Relaxed structures from a DFT study of one impact of a neutral 50 eV Ar atom on bare MgO(100); incident along the normal, aimed at a point 0.1 Å from the middle of the widest gap between the top atoms, on a line that passes 1.40 Å from O at the top and 1.45 Å from Mg at the top

They can include metastable forms, forms that only their symmetry keeps from distorting, and reference structures, such as a clean host or a free molecule. Many lattices were held, and may come from another functional. Learned potentials proposed many of the starting structures, and made any amorphous part.

A slab after an impact (1 Ar, 96 Mg and 96 O atoms), relaxed in r2SCAN with the first 32 atoms held:
193
Lattice="11.8655 0 0 0 11.8655 0 0 0 24.5" pbc="T T F"
O 1.464 1.476 2
O 4.431 1.476 2
O 7.397 1.476 2
O 10.364 1.476 2
Mg 2.948 2.96 2.04
Mg 5.915 2.96 2.04
Mg 8.881 2.96 2.04
Mg 11.847 2.96 2.04
O 1.464 4.442 2
O 4.431 4.442 2
O 7.397 4.442 2
O 10.364 4.442 2
Mg 2.948 5.926 2.04
Mg 5.915 5.926 2.04
Mg 8.881 5.926 2.04
Mg 11.847 5.926 2.04
O 1.464 7.408 2
O 4.431 7.408 2
O 7.397 7.408 2
O 10.364 7.408 2
Mg 2.948 8.892 2.04
Mg 5.915 8.892 2.04
Mg 8.881 8.892 2.04
Mg 11.847 8.892 2.04
O 1.464 10.375 2
O 4.431 10.375 2
O 7.397 10.375 2
O 10.364 10.375 2
Mg 2.948 11.859 2.04
Mg 5.915 11.859 2.04
Mg 8.881 11.859 2.04
Mg 11.847 11.859 2.04
O 0.012 0.014 4.12
O 2.976 0.01 4.119
O 5.944 0.013 4.12
O 8.912 0.017 4.12
Mg 1.486 1.488 4.108
Mg 4.451 1.486 4.108
Mg 7.432 1.502 4.106
Mg 10.398 1.507 4.107
O 0.013 2.978 4.118
O 2.972 2.973 4.12
O 5.936 2.971 4.12
O 8.909 2.978 4.118
Mg 1.501 4.47 4.107
Mg 4.451 4.453 4.108
Mg 7.416 4.453 4.105
Mg 10.404 4.47 4.103
O 0.014 5.948 4.117
O 2.978 5.944 4.119
O 5.939 5.94 4.119
O 8.908 5.943 4.115
Mg 1.504 7.437 4.107
Mg 4.47 7.433 4.107
Mg 7.432 7.438 4.104
Mg 10.404 7.44 4.106
O 0.016 8.916 4.118
O 2.981 8.912 4.118
O 5.945 8.914 4.118
O 8.913 8.915 4.119
Mg 1.506 10.398 4.107
Mg 4.472 10.398 4.107
Mg 7.437 10.404 4.108
Mg 10.403 10.404 4.108
Mg 0.044 0.042 6.23
Mg 3.008 0.038 6.23
Mg 5.974 0.038 6.228
Mg 8.944 0.042 6.228
O 1.522 1.518 6.237
O 4.482 1.512 6.234
O 7.455 1.518 6.233
O 10.425 1.525 6.236
Mg 0.047 3.008 6.225
Mg 3.007 3.008 6.23
Mg 5.967 3.002 6.225
Mg 8.941 3.004 6.224
O 1.524 4.488 6.232
O 4.481 4.481 6.233
O 7.444 4.472 6.207
O 10.428 4.481 6.2
Mg 0.047 5.978 6.226
Mg 3.009 5.976 6.229
Mg 5.966 5.971 6.226
Mg 8.927 5.96 6.182
O 1.528 7.455 6.232
O 4.487 7.452 6.231
O 7.452 7.452 6.205
O 10.431 7.456 6.216
Mg 0.047 8.944 6.229
Mg 3.009 8.941 6.229
Mg 5.974 8.942 6.226
Mg 8.946 8.944 6.227
O 1.527 10.42 6.231
O 4.488 10.414 6.229
O 7.457 10.421 6.228
O 10.429 10.426 6.23
O 8.936 5.935 8.243
O 5.962 0.013 8.348
Mg 4.474 1.494 8.347
Mg 7.453 1.501 8.338
O 5.958 2.981 8.342
O 8.938 3.004 8.338
Mg 7.434 4.475 8.301
Mg 10.434 4.496 8.271
O 5.959 5.948 8.34
O 0.038 5.955 8.349
Mg 7.459 7.46 8.285
Mg 10.453 7.484 8.32
O 5.968 8.916 8.346
O 8.944 8.932 8.326
O 0.04 0.03 8.366
O 3.002 0.003 8.368
O 8.939 0.032 8.35
Mg 1.532 1.51 8.363
Mg 10.432 1.527 8.362
O 0.032 3.004 8.354
O 2.989 2.986 8.363
Mg 1.53 4.497 8.368
Mg 4.49 4.492 8.367
O 3 5.963 8.38
Mg 1.53 7.457 8.369
Mg 4.5 7.455 8.368
O 0.056 8.931 8.358
O 3.006 8.91 8.378
Mg 1.53 10.419 8.37
Mg 4.496 10.382 8.361
Mg 7.464 10.391 8.354
Mg 10.431 10.422 8.369
Mg 8.943 5.99 10.217
Mg 8.947 0.043 10.415
O 4.467 1.448 10.441
O 7.458 1.522 10.42
O 10.433 1.539 10.448
Mg 5.917 2.935 10.405
Mg 0.057 2.986 10.424
Mg 8.941 3.014 10.416
O 7.465 4.478 10.446
O 7.491 7.396 10.35
O 10.408 7.41 10.376
O 7.458 10.405 10.431
Mg 5.952 11.849 10.427
O 1.529 1.472 10.466
Mg 2.988 2.946 10.482
O 4.465 4.422 10.453
O 1.493 4.459 10.507
O 10.392 4.507 10.498
Mg 3.012 5.92 10.51
Mg 5.993 5.976 10.518
Mg 11.858 5.985 10.526
O 1.523 7.406 10.529
O 4.528 7.416 10.534
Mg 0.024 8.862 10.518
Mg 3.026 8.866 10.519
Mg 6.068 8.85 10.509
Mg 8.949 8.851 10.523
O 4.524 10.334 10.511
O 1.536 10.357 10.515
O 10.45 10.411 10.459
Mg 3.014 11.82 10.509
Mg 0.055 11.862 10.482
Mg 7.467 10.529 12.448
O 5.971 0.009 12.538
O 8.933 0.119 12.513
Mg 4.488 1.431 12.546
Mg 7.446 1.493 12.484
Mg 10.433 1.484 12.527
O 5.904 2.85 12.522
Mg 7.193 4.267 12.471
Mg 10.559 4.309 12.547
Mg 10.423 10.47 12.528
O 0.035 0.014 12.606
Mg 1.531 1.439 12.557
O 0.057 2.92 12.597
O 2.98 2.928 12.619
O 8.906 3.083 12.596
Mg 1.521 4.426 12.62
Mg 4.402 4.4 12.555
O 5.868 5.746 12.629
O 2.972 5.899 12.635
Mg 1.56 7.388 12.616
Mg 4.588 7.354 12.65
O 3.059 8.864 12.65
O 8.953 9.157 12.584
Mg 4.517 10.339 12.635
Mg 1.554 10.358 12.621
O 3.011 11.84 12.636
O 0.107 8.937 12.748
O 11.832 5.917 12.765
Ar 8.737 6.051 12.846
O 6.074 8.952 12.891
Mg 10.62 7.758 13.565
Mg 7.779 8.282 13.883
O 9.249 7.628 14.88

A slab (96 Mg and 96 O atoms), relaxed in PBEsol with the first 32 atoms held:
192
Lattice="11.8655 0 0 0 11.8655 0 0 0 24.5" pbc="T T F"
O 1.464 1.476 2
O 4.431 1.476 2
O 7.397 1.476 2
O 10.364 1.476 2
Mg 2.948 2.96 2.04
Mg 5.915 2.96 2.04
Mg 8.881 2.96 2.04
Mg 11.847 2.96 2.04
O 1.464 4.442 2
O 4.431 4.442 2
O 7.397 4.442 2
O 10.364 4.442 2
Mg 2.948 5.926 2.04
Mg 5.915 5.926 2.04
Mg 8.881 5.926 2.04
Mg 11.847 5.926 2.04
O 1.464 7.408 2
O 4.431 7.408 2
O 7.397 7.408 2
O 10.364 7.408 2
Mg 2.948 8.892 2.04
Mg 5.915 8.892 2.04
Mg 8.881 8.892 2.04
Mg 11.847 8.892 2.04
O 1.464 10.375 2
O 4.431 10.375 2
O 7.397 10.375 2
O 10.364 10.375 2
Mg 2.948 11.859 2.04
Mg 5.915 11.859 2.04
Mg 8.881 11.859 2.04
Mg 11.847 11.859 2.04
Mg 1.464 1.476 4.12
Mg 4.43 1.476 4.12
Mg 7.396 1.477 4.12
Mg 10.363 1.477 4.12
O 2.947 2.959 4.126
O 5.913 2.959 4.126
O 8.88 2.959 4.126
O 11.846 2.959 4.126
Mg 1.464 4.443 4.12
Mg 4.43 4.443 4.12
Mg 7.396 4.443 4.12
Mg 10.363 4.443 4.12
O 2.947 5.926 4.126
O 5.913 5.926 4.125
O 8.879 5.926 4.125
O 11.846 5.926 4.126
Mg 1.464 7.409 4.12
Mg 4.43 7.409 4.12
Mg 7.396 7.409 4.12
Mg 10.363 7.409 4.12
O 2.947 8.892 4.126
O 5.913 8.892 4.126
O 8.88 8.892 4.126
O 11.846 8.892 4.126
Mg 1.464 10.376 4.12
Mg 4.43 10.376 4.12
Mg 7.396 10.376 4.12
Mg 10.363 10.376 4.12
O 2.947 11.858 4.126
O 5.913 11.858 4.126
O 8.879 11.858 4.125
O 11.846 11.858 4.126
O 1.462 1.476 6.241
O 4.428 1.476 6.241
O 7.395 1.476 6.241
O 10.361 1.476 6.241
Mg 2.947 2.959 6.242
Mg 5.913 2.959 6.242
Mg 8.879 2.959 6.242
Mg 11.846 2.959 6.242
O 1.462 4.442 6.241
O 4.428 4.442 6.241
O 7.395 4.442 6.241
O 10.361 4.442 6.241
Mg 2.947 5.926 6.242
Mg 5.913 5.926 6.242
Mg 8.879 5.926 6.242
Mg 11.846 5.926 6.242
O 1.462 7.409 6.241
O 4.428 7.409 6.241
O 7.395 7.409 6.241
O 10.361 7.409 6.241
Mg 2.947 8.892 6.242
Mg 5.913 8.892 6.242
Mg 8.88 8.892 6.242
Mg 11.846 8.892 6.242
O 1.462 10.375 6.241
O 4.428 10.375 6.241
O 7.395 10.375 6.241
O 10.361 10.375 6.241
Mg 2.947 11.858 6.242
Mg 5.913 11.858 6.242
Mg 8.879 11.858 6.242
Mg 11.846 11.858 6.242
Mg 1.465 1.476 8.37
Mg 4.431 1.477 8.37
Mg 7.398 1.477 8.37
Mg 10.364 1.477 8.37
O 2.948 2.96 8.373
O 5.914 2.96 8.373
O 8.881 2.96 8.373
O 11.847 2.96 8.373
Mg 1.465 4.443 8.37
Mg 4.431 4.443 8.37
Mg 7.398 4.443 8.37
Mg 10.364 4.443 8.37
O 2.948 5.926 8.373
O 5.914 5.926 8.373
O 8.881 5.926 8.373
O 11.847 5.926 8.373
Mg 1.465 7.409 8.37
Mg 4.431 7.409 8.37
Mg 7.398 7.409 8.37
Mg 10.364 7.409 8.37
O 2.948 8.893 8.373
O 5.914 8.893 8.373
O 8.881 8.893 8.373
O 11.847 8.893 8.373
Mg 1.465 10.376 8.37
Mg 4.431 10.376 8.37
Mg 7.398 10.376 8.37
Mg 10.364 10.376 8.37
O 2.948 11.859 8.373
O 5.914 11.859 8.373
O 8.881 11.859 8.373
O 11.847 11.859 8.373
O 1.465 1.476 10.501
O 4.431 1.476 10.501
O 7.398 1.476 10.501
O 10.364 1.476 10.502
Mg 2.949 2.96 10.512
Mg 5.915 2.96 10.512
Mg 8.882 2.96 10.512
Mg 11.848 2.96 10.512
O 1.465 4.443 10.501
O 4.431 4.443 10.501
O 7.398 4.443 10.501
O 10.364 4.443 10.501
Mg 2.949 5.927 10.512
Mg 5.915 5.927 10.512
Mg 8.882 5.927 10.512
Mg 11.848 5.926 10.512
O 1.465 7.409 10.501
O 4.431 7.409 10.501
O 7.398 7.409 10.502
O 10.364 7.409 10.501
Mg 2.949 8.893 10.512
Mg 5.915 8.893 10.512
Mg 8.882 8.893 10.512
Mg 11.848 8.893 10.512
O 1.465 10.375 10.501
O 4.432 10.375 10.501
O 7.398 10.375 10.501
O 10.364 10.375 10.502
Mg 2.949 11.859 10.512
Mg 5.915 11.86 10.512
Mg 8.882 11.859 10.512
Mg 11.848 11.859 10.512
Mg 1.466 1.477 12.609
Mg 4.432 1.477 12.609
Mg 7.399 1.477 12.609
Mg 10.365 1.477 12.609
Mg 1.466 4.443 12.609
Mg 4.432 4.443 12.609
Mg 7.399 4.443 12.609
Mg 10.365 4.443 12.609
Mg 1.466 7.41 12.609
Mg 4.432 7.41 12.609
Mg 7.399 7.41 12.609
Mg 10.365 7.41 12.609
Mg 1.466 10.376 12.608
Mg 4.432 10.376 12.608
Mg 7.398 10.376 12.609
Mg 10.365 10.376 12.609
O 2.95 2.961 12.654
O 5.916 2.961 12.654
O 8.882 2.961 12.654
O 11.849 2.961 12.654
O 2.95 5.927 12.654
O 5.916 5.928 12.654
O 8.882 5.927 12.654
O 11.849 5.927 12.654
O 2.95 8.894 12.654
O 5.916 8.894 12.654
O 8.883 8.894 12.654
O 11.849 8.894 12.654
O 2.95 11.86 12.654
O 5.916 11.86 12.654
O 8.882 11.86 12.654
O 11.849 11.86 12.654

A slab after an impact (1 Ar, 96 Mg and 96 O atoms), relaxed in PBEsol with the first 32 atoms held:
193
Lattice="11.8655 0 0 0 11.8655 0 0 0 24.5" pbc="T T F"
O 1.464 1.476 2
O 4.431 1.476 2
O 7.397 1.476 2
O 10.364 1.476 2
Mg 2.948 2.96 2.04
Mg 5.915 2.96 2.04
Mg 8.881 2.96 2.04
Mg 11.847 2.96 2.04
O 1.464 4.442 2
O 4.431 4.442 2
O 7.397 4.442 2
O 10.364 4.442 2
Mg 2.948 5.926 2.04
Mg 5.915 5.926 2.04
Mg 8.881 5.926 2.04
Mg 11.847 5.926 2.04
O 1.464 7.408 2
O 4.431 7.408 2
O 7.397 7.408 2
O 10.364 7.408 2
Mg 2.948 8.892 2.04
Mg 5.915 8.892 2.04
Mg 8.881 8.892 2.04
Mg 11.847 8.892 2.04
O 1.464 10.375 2
O 4.431 10.375 2
O 7.397 10.375 2
O 10.364 10.375 2
Mg 2.948 11.859 2.04
Mg 5.915 11.859 2.04
Mg 8.881 11.859 2.04
Mg 11.847 11.859 2.04
Mg 1.466 1.473 4.142
Mg 4.421 1.467 4.134
Mg 7.398 1.466 4.132
Mg 10.375 1.466 4.134
O 2.936 2.945 4.137
O 5.904 2.939 4.117
O 8.891 2.939 4.116
O 11.861 2.944 4.136
Mg 1.466 4.441 4.14
Mg 4.404 4.429 4.113
Mg 7.397 4.425 4.086
Mg 10.391 4.426 4.111
O 2.938 5.926 4.134
O 5.903 5.926 4.093
O 8.891 5.927 4.09
O 11.858 5.926 4.132
Mg 1.466 7.412 4.14
Mg 4.405 7.424 4.113
Mg 7.397 7.428 4.086
Mg 10.391 7.427 4.111
O 2.936 8.908 4.137
O 5.904 8.914 4.117
O 8.891 8.914 4.116
O 11.861 8.91 4.136
Mg 1.466 10.38 4.142
Mg 4.421 10.386 4.134
Mg 7.398 10.387 4.132
Mg 10.375 10.387 4.134
O 2.945 11.859 4.156
O 5.912 11.859 4.153
O 8.883 11.859 4.152
O 11.851 11.859 4.155
O 7.394 4.397 6.11
Mg 5.855 5.927 6.116
Mg 8.939 5.928 6.103
O 7.395 7.457 6.111
Mg 5.876 2.933 6.207
Mg 8.916 2.936 6.209
O 4.395 4.402 6.199
O 10.402 4.398 6.19
O 4.396 7.45 6.2
O 10.404 7.457 6.189
Mg 5.878 8.919 6.209
Mg 8.917 8.919 6.21
O 1.464 1.476 6.316
O 4.428 1.469 6.303
O 7.396 1.48 6.295
O 10.364 1.469 6.303
Mg 2.939 2.96 6.293
Mg 11.855 2.958 6.288
O 1.465 4.444 6.301
Mg 2.948 5.927 6.282
Mg 11.847 5.927 6.279
O 1.466 7.409 6.301
Mg 2.94 8.894 6.292
Mg 11.856 8.897 6.288
O 1.464 10.377 6.316
O 4.428 10.383 6.303
O 7.396 10.373 6.295
O 10.365 10.386 6.303
Mg 2.948 11.859 6.317
Mg 5.917 11.859 6.309
Mg 8.878 11.86 6.308
Mg 11.845 11.86 6.317
Mg 7.388 4.356 8.044
O 5.789 5.925 8.039
O 9.032 5.931 8.008
Mg 7.395 7.496 8.047
Mg 4.455 4.473 8.431
Mg 10.34 4.474 8.414
Mg 4.457 7.379 8.429
Mg 10.344 7.384 8.414
Mg 1.462 1.488 8.473
Mg 4.442 1.494 8.474
Mg 7.395 1.486 8.483
Mg 10.348 1.496 8.475
O 2.964 2.978 8.472
O 5.938 2.996 8.458
O 8.849 3.002 8.457
O 11.826 2.979 8.47
Mg 1.464 4.453 8.469
O 2.948 5.927 8.475
O 11.851 5.927 8.474
Mg 1.466 7.401 8.468
O 2.966 8.876 8.472
O 5.942 8.855 8.459
O 8.853 8.856 8.456
O 11.829 8.877 8.469
Mg 1.463 10.366 8.473
Mg 4.444 10.358 8.475
Mg 7.396 10.367 8.483
Mg 10.349 10.361 8.474
O 2.956 11.859 8.475
O 5.918 11.859 8.475
O 8.874 11.861 8.475
O 11.836 11.86 8.474
Ar 7.437 5.923 9.646
O 1.46 1.488 10.591
O 4.445 1.5 10.614
O 7.394 1.488 10.63
O 10.342 1.504 10.614
Mg 2.965 2.977 10.622
Mg 11.821 2.98 10.624
O 1.46 4.452 10.61
Mg 2.973 5.927 10.638
Mg 11.822 5.929 10.633
O 1.463 7.403 10.61
Mg 2.967 8.877 10.622
Mg 11.824 8.877 10.623
O 1.461 10.367 10.591
O 4.447 10.352 10.613
O 7.396 10.365 10.63
O 10.344 10.354 10.614
Mg 2.954 11.86 10.601
Mg 5.921 11.859 10.628
Mg 8.869 11.861 10.627
Mg 11.837 11.861 10.6
Mg 5.935 2.989 10.712
Mg 8.847 2.997 10.713
O 4.48 4.473 10.693
O 10.308 4.476 10.7
O 4.483 7.378 10.694
O 10.313 7.385 10.697
Mg 5.939 8.861 10.714
Mg 8.852 8.862 10.713
O 7.383 4.282 11.246
Mg 5.84 5.923 11.233
O 7.396 7.57 11.244
Mg 8.985 5.935 11.257
Mg 1.461 1.476 12.684
Mg 4.422 1.457 12.748
Mg 10.365 1.459 12.746
Mg 1.461 4.447 12.703
Mg 1.464 7.41 12.704
Mg 1.463 10.381 12.685
Mg 4.423 10.396 12.746
Mg 10.367 10.4 12.746
O 2.939 11.86 12.728
O 5.91 11.859 12.734
O 8.878 11.861 12.735
O 11.85 11.862 12.725
Mg 7.392 1.466 12.783
O 0.002 2.951 12.774
O 2.92 2.951 12.767
O 2.936 5.927 12.811
O 11.855 5.929 12.816
O 0.005 8.906 12.777
O 2.924 8.904 12.766
Mg 7.393 10.391 12.782
Mg 4.373 4.38 12.947
Mg 4.375 7.472 12.944
O 5.844 2.889 13.045
O 8.94 2.895 13.04
Mg 10.418 4.38 12.964
Mg 10.422 7.479 12.968
O 5.847 8.963 13.043
O 8.943 8.96 13.039
Mg 7.389 4.334 13.176
O 5.829 5.925 13.221
O 8.963 5.93 13.23
Mg 7.393 7.522 13.176

A slab (96 Mg and 96 O atoms), relaxed in RPBE with the first 32 atoms held:
192
Lattice="11.8655 0 0 0 11.8655 0 0 0 24.5" pbc="T T F"
O 1.464 1.476 2
O 4.431 1.476 2
O 7.397 1.476 2
O 10.364 1.476 2
Mg 2.948 2.96 2.04
Mg 5.915 2.96 2.04
Mg 8.881 2.96 2.04
Mg 11.847 2.96 2.04
O 1.464 4.442 2
O 4.431 4.442 2
O 7.397 4.442 2
O 10.364 4.442 2
Mg 2.948 5.926 2.04
Mg 5.915 5.926 2.04
Mg 8.881 5.926 2.04
Mg 11.847 5.926 2.04
O 1.464 7.408 2
O 4.431 7.408 2
O 7.397 7.408 2
O 10.364 7.408 2
Mg 2.948 8.892 2.04
Mg 5.915 8.892 2.04
Mg 8.881 8.892 2.04
Mg 11.847 8.892 2.04
O 1.464 10.375 2
O 4.431 10.375 2
O 7.397 10.375 2
O 10.364 10.375 2
Mg 2.948 11.859 2.04
Mg 5.915 11.859 2.04
Mg 8.881 11.859 2.04
Mg 11.847 11.859 2.04
Mg 1.464 1.476 4.197
Mg 4.43 1.476 4.197
Mg 7.396 1.476 4.197
Mg 10.363 1.476 4.197
O 2.947 2.959 4.204
O 5.914 2.959 4.204
O 8.88 2.959 4.204
O 11.846 2.959 4.204
Mg 1.464 4.442 4.197
Mg 4.43 4.442 4.197
Mg 7.396 4.442 4.197
Mg 10.363 4.442 4.197
O 2.947 5.926 4.204
O 5.914 5.926 4.204
O 8.88 5.926 4.204
O 11.846 5.926 4.204
Mg 1.464 7.408 4.197
Mg 4.43 7.409 4.197
Mg 7.396 7.409 4.197
Mg 10.363 7.408 4.197
O 2.947 8.892 4.204
O 5.914 8.892 4.204
O 8.88 8.892 4.204
O 11.846 8.892 4.204
Mg 1.464 10.375 4.197
Mg 4.43 10.375 4.197
Mg 7.396 10.375 4.197
Mg 10.363 10.375 4.197
O 2.947 11.858 4.204
O 5.914 11.858 4.204
O 8.88 11.858 4.204
O 11.846 11.858 4.204
O 1.464 1.477 6.4
O 4.431 1.477 6.4
O 7.397 1.477 6.4
O 10.363 1.477 6.4
Mg 2.948 2.96 6.401
Mg 5.915 2.96 6.401
Mg 8.881 2.96 6.401
Mg 11.847 2.96 6.401
O 1.464 4.443 6.4
O 4.431 4.443 6.4
O 7.397 4.443 6.4
O 10.363 4.443 6.4
Mg 2.948 5.927 6.401
Mg 5.915 5.927 6.401
Mg 8.881 5.927 6.401
Mg 11.848 5.927 6.401
O 1.464 7.409 6.4
O 4.431 7.409 6.4
O 7.397 7.409 6.4
O 10.363 7.409 6.4
Mg 2.948 8.893 6.401
Mg 5.915 8.893 6.401
Mg 8.881 8.893 6.401
Mg 11.848 8.893 6.401
O 1.464 10.376 6.4
O 4.431 10.376 6.4
O 7.397 10.376 6.4
O 10.363 10.376 6.4
Mg 2.948 11.859 6.401
Mg 5.915 11.859 6.401
Mg 8.881 11.859 6.401
Mg 11.847 11.859 6.401
Mg 1.465 1.477 8.6
Mg 4.432 1.477 8.6
Mg 7.398 1.477 8.6
Mg 10.364 1.477 8.601
O 2.949 2.96 8.601
O 5.915 2.96 8.601
O 8.882 2.96 8.601
O 11.848 2.961 8.601
Mg 1.465 4.443 8.6
Mg 4.432 4.443 8.6
Mg 7.398 4.444 8.601
Mg 10.364 4.444 8.601
O 2.949 5.927 8.601
O 5.915 5.927 8.601
O 8.882 5.927 8.601
O 11.848 5.927 8.601
Mg 1.465 7.41 8.6
Mg 4.432 7.41 8.6
Mg 7.398 7.41 8.601
Mg 10.365 7.41 8.601
O 2.949 8.893 8.601
O 5.915 8.893 8.601
O 8.882 8.893 8.601
O 11.848 8.893 8.601
Mg 1.465 10.376 8.6
Mg 4.432 10.376 8.6
Mg 7.398 10.376 8.6
Mg 10.364 10.376 8.6
O 2.949 11.86 8.601
O 5.915 11.86 8.601
O 8.882 11.86 8.601
O 11.848 11.86 8.601
O 1.464 1.476 10.803
O 4.43 1.476 10.803
O 7.396 1.476 10.803
O 10.363 1.476 10.803
Mg 2.948 2.959 10.81
Mg 5.915 2.959 10.81
Mg 8.881 2.959 10.81
Mg 11.847 2.959 10.81
O 1.464 4.442 10.803
O 4.43 4.442 10.803
O 7.396 4.442 10.803
O 10.363 4.442 10.803
Mg 2.948 5.926 10.81
Mg 5.915 5.926 10.81
Mg 8.881 5.926 10.81
Mg 11.847 5.926 10.81
O 1.464 7.408 10.803
O 4.43 7.409 10.803
O 7.396 7.409 10.803
O 10.363 7.409 10.803
Mg 2.948 8.892 10.81
Mg 5.915 8.892 10.81
Mg 8.881 8.892 10.81
Mg 11.847 8.892 10.81
O 1.464 10.375 10.803
O 4.43 10.375 10.803
O 7.396 10.375 10.803
O 10.363 10.375 10.803
Mg 2.948 11.858 10.81
Mg 5.915 11.859 10.81
Mg 8.881 11.859 10.81
Mg 11.847 11.858 10.81
Mg 1.464 1.476 12.981
Mg 4.431 1.476 12.981
Mg 7.397 1.476 12.981
Mg 10.363 1.476 12.981
O 2.948 2.96 13.037
O 5.914 2.96 13.037
O 8.881 2.96 13.037
O 11.847 2.96 13.037
Mg 1.464 4.442 12.981
Mg 4.431 4.442 12.981
Mg 7.397 4.442 12.981
Mg 10.363 4.443 12.981
O 2.948 5.926 13.037
O 5.915 5.926 13.037
O 8.881 5.926 13.037
O 11.847 5.926 13.037
Mg 1.464 7.409 12.981
Mg 4.431 7.409 12.981
Mg 7.397 7.409 12.981
Mg 10.363 7.409 12.981
O 2.948 8.892 13.037
O 5.915 8.892 13.037
O 8.881 8.892 13.037
O 11.847 8.892 13.037
Mg 1.464 10.375 12.981
Mg 4.431 10.375 12.981
Mg 7.397 10.375 12.981
Mg 10.363 10.375 12.981
O 2.948 11.859 13.037
O 5.914 11.859 13.037
O 8.881 11.859 13.037
O 11.847 11.859 13.037

A slab after an impact (94 Mg and 94 O atoms), relaxed in RPBE with the first 32 atoms held:
188
Lattice="11.8655 0 0 0 11.8655 0 0 0 24.5" pbc="T T F"
O 1.464 1.476 2
O 4.431 1.476 2
O 7.397 1.476 2
O 10.364 1.476 2
Mg 2.948 2.96 2.04
Mg 5.915 2.96 2.04
Mg 8.881 2.96 2.04
Mg 11.847 2.96 2.04
O 1.464 4.442 2
O 4.431 4.442 2
O 7.397 4.442 2
O 10.364 4.442 2
Mg 2.948 5.926 2.04
Mg 5.915 5.926 2.04
Mg 8.881 5.926 2.04
Mg 11.847 5.926 2.04
O 1.464 7.408 2
O 4.431 7.408 2
O 7.397 7.408 2
O 10.364 7.408 2
Mg 2.948 8.892 2.04
Mg 5.915 8.892 2.04
Mg 8.881 8.892 2.04
Mg 11.847 8.892 2.04
O 1.464 10.375 2
O 4.431 10.375 2
O 7.397 10.375 2
O 10.364 10.375 2
Mg 2.948 11.859 2.04
Mg 5.915 11.859 2.04
Mg 8.881 11.859 2.04
Mg 11.847 11.859 2.04
Mg 1.465 1.473 4.21
Mg 4.433 1.472 4.211
Mg 7.398 1.473 4.211
Mg 10.363 1.472 4.21
O 2.945 2.96 4.216
O 5.912 2.958 4.209
O 8.884 2.959 4.209
O 11.851 2.96 4.216
Mg 1.463 4.44 4.2
Mg 4.431 4.439 4.2
Mg 7.397 4.438 4.201
Mg 10.364 4.44 4.203
O 2.945 5.926 4.216
O 5.911 5.926 4.204
O 8.884 5.927 4.207
O 11.851 5.926 4.215
Mg 1.463 7.413 4.199
Mg 4.431 7.414 4.2
Mg 7.397 7.415 4.202
Mg 10.364 7.414 4.207
O 2.945 8.893 4.215
O 5.911 8.895 4.21
O 8.884 8.895 4.211
O 11.851 8.894 4.215
Mg 1.465 10.38 4.206
Mg 4.433 10.382 4.214
Mg 7.398 10.381 4.213
Mg 10.364 10.381 4.211
O 2.947 11.859 4.214
O 5.912 11.86 4.21
O 8.883 11.86 4.21
O 11.849 11.86 4.216
O 1.464 1.48 6.415
O 4.426 1.476 6.406
O 7.396 1.476 6.401
O 10.366 1.477 6.408
Mg 5.913 2.948 6.41
Mg 8.88 2.949 6.408
Mg 2.948 2.955 6.4
Mg 11.846 2.955 6.403
O 1.464 4.446 6.422
O 4.42 4.442 6.399
O 7.395 4.44 6.392
O 10.371 4.44 6.4
Mg 2.946 5.927 6.384
Mg 5.911 5.927 6.394
Mg 8.883 5.928 6.395
Mg 11.846 5.927 6.402
O 1.464 7.409 6.422
O 4.42 7.411 6.399
O 7.395 7.412 6.391
O 10.372 7.413 6.398
Mg 2.948 8.9 6.399
Mg 5.914 8.907 6.409
Mg 8.882 8.906 6.408
Mg 11.846 8.9 6.405
O 1.464 10.373 6.418
O 4.426 10.378 6.404
O 7.396 10.378 6.401
O 10.367 10.378 6.407
Mg 2.954 11.859 6.421
Mg 5.917 11.86 6.428
Mg 8.876 11.86 6.429
Mg 11.843 11.859 6.425
O 5.888 5.928 8.544
O 8.902 5.928 8.542
Mg 1.466 1.472 8.605
Mg 4.449 1.476 8.63
Mg 7.396 1.484 8.64
Mg 10.346 1.476 8.628
O 2.948 2.974 8.623
O 5.9 2.961 8.58
O 8.891 2.96 8.588
O 11.849 2.973 8.622
Mg 4.433 4.429 8.564
Mg 7.395 4.414 8.56
Mg 10.36 4.428 8.571
Mg 1.465 4.451 8.593
O 2.955 5.928 8.635
O 11.843 5.928 8.624
Mg 1.466 7.406 8.592
Mg 4.434 7.428 8.564
Mg 7.395 7.442 8.561
Mg 10.36 7.428 8.576
O 2.949 8.882 8.623
O 5.902 8.894 8.579
O 8.892 8.896 8.583
O 11.85 8.884 8.621
Mg 1.467 10.383 8.602
Mg 4.45 10.379 8.633
Mg 7.396 10.37 8.641
Mg 10.347 10.38 8.628
O 2.951 11.861 8.599
O 5.921 11.861 8.61
O 8.875 11.861 8.61
O 11.848 11.861 8.598
Mg 5.968 5.928 10.613
Mg 8.819 5.928 10.608
O 7.392 4.485 10.653
O 7.395 7.371 10.653
O 1.465 1.473 10.79
O 4.424 1.484 10.801
O 7.394 1.5 10.83
O 10.367 1.481 10.799
Mg 2.95 2.944 10.799
Mg 11.845 2.944 10.795
Mg 2.973 5.93 10.811
Mg 11.822 5.928 10.819
Mg 2.951 8.913 10.8
Mg 11.848 8.915 10.792
O 1.465 10.382 10.788
O 4.425 10.373 10.801
O 7.395 10.357 10.831
O 10.369 10.375 10.797
Mg 2.957 11.861 10.799
Mg 11.839 11.861 10.797
Mg 5.957 3.007 10.932
Mg 8.833 3.002 10.916
O 1.465 4.467 10.86
O 4.46 4.487 10.896
O 10.329 4.484 10.875
O 1.466 7.391 10.859
O 4.461 7.37 10.899
O 10.331 7.375 10.867
Mg 5.958 8.848 10.94
Mg 8.835 8.854 10.919
Mg 5.933 11.861 10.88
Mg 8.859 11.861 10.878
Mg 4.427 1.434 12.996
Mg 10.364 1.434 12.99
Mg 1.461 1.452 12.966
O 0.042 2.928 13.035
O 2.883 2.927 13.041
Mg 4.339 4.26 13.002
Mg 10.449 4.258 12.986
Mg 1.464 4.412 13
Mg 1.467 7.446 13
Mg 4.339 7.598 13.005
Mg 10.452 7.599 12.98
O 0.043 8.929 13.034
O 2.885 8.933 13.041
Mg 1.462 10.406 12.969
Mg 4.429 10.423 12.997
Mg 10.366 10.421 12.989
O 2.937 11.861 13.031
O 11.857 11.861 13.026
Mg 7.396 1.603 13.074
O 5.788 2.927 13.06
O 9.002 2.926 13.054
O 11.702 5.929 13.114
O 5.789 8.931 13.061
O 9.003 8.928 13.051
Mg 7.399 10.257 13.071
O 5.921 11.861 13.053
O 8.871 11.86 13.054
O 3.077 5.931 13.161
